{"formula": "reduced-density amorphous InGaZnO4 (ρ = 5.53 g cm⁻³)", "case": "Zn atom (neighbours O at 1.87, 1.94, 1.95 and 2.06 Å; nearest metal Ga at 2.87 Å; 3.35 Å from the defect) at interstitial H (charge 0; as H on metal; nearest metals Zn at 1.8 Å, Zn at 1.8 Å, Zn at 2.5 Å, Zn at 2.6 Å and Ga at 2.8 Å)", "xc": "r²SCAN", "remark": "a learned potential made the glass; the structure isn't a minimum in HSE06; this form is never the stable one in HSE06", "s contribution to the local spin moment in the PAW sphere [electrons]": -0.001, "p-projected spin density integrated over the atomic PAW sphere [electrons]": 0.000, "d spin density integrated over the atom's PAW sphere [electrons]": 0.009}